At the Hartree-Fock level, CdMgZn3O5 [P1] (remark: doubtful: it includes the strain energy of another functional's geometry) shows an energy relative to the composition-weighted average of CdZn<sub>4</sub>O<sub>5</sub> and CdMg<sub>4</sub>O<sub>5</sub> in their I-4 forms of -2.821 meV atom⁻¹.
At the r²SCAN level, a neutral Co-on-Y antisite (next to 8 Ni) in Y3CoNi2 [P4/mmm] (24-atom cell) (remark: doubtful) shows an electron spin polarization in an energy window around E<sub>F</sub> of 1.14 %, a total spin magnetic moment of the cell of 6.613 μ_B and a maximum site-projected spin moment of 1.855 μ_B.
At the HSE06+D3(BJ) level, In5Ga3Te2Se6 [P3m1] shows a computed largest gap near E<sub>F</sub> of 0.738 eV and a computed HOMO-LUMO energy gap ΔE<sub>HL</sub> of 0.738 eV.
At the mBEEF level, the (001) surface of TaIr [I4<sub>1</sub>/amd, #141] (10.4 Å film) shows an electronic density of states near the Fermi level (within about 0.2 eV) of 0.819 states/eV per atom.